First-principles data

Formula; Symmetry; Method; Plasma frequency [eV]; Rms Fermi velocity [×10⁵ m/s]; Resistivity times mean free path [×10⁻¹⁶ Ω m²]; Lowest plasma frequency [eV]; Highest plasma frequency [eV]; Resistivity times mean free path along best axis [×10⁻¹⁶ Ω m²]
monoclinic In2Au4Ag3; C2/m; r²SCAN; 7.83; 12.3; 10.1; 7.41; 8.39; 8.75
tetragonal AlNi14Ge; P4/mmm; r²SCAN; 4.12; 2.48; 10.2; 3.71; 4.32; 9.58
SrCu3Al5; Cmcm; r²SCAN; 4.37; 6.53; 17.7; 3.60; 5.34; 12.6
orthorhombic GaPd2Y6; Immm; r²SCAN; 1.59; 1.99; 42.1; 1.40; 1.81; 33.7
tetragonal W3VTa2; P4/mmm; r²SCAN; 7.11; 6.15; 6.86; 6.32; 7.48; 6.15
monoclinic Sn2AuAgTe4; P2/m; r2SCAN+rVV10; 4.82; 8.44; 19.8; 4.69; 4.96; 18.9
tetragonal BiAl2Au2; I4/mmm; r²SCAN; 6.87; 10.7; 11.7; 5.63; 7.41; 10.2
tetragonal Al8PdTi2; P4/mmm; r²SCAN; 3.81; 4.18; 15.5; 2.71; 4.26; 13.1